r2SCAN meta-GGA gives the Al₂ZnRh (110) surface (P4/mmm, No. 123) an electron work function of 4.6 eV.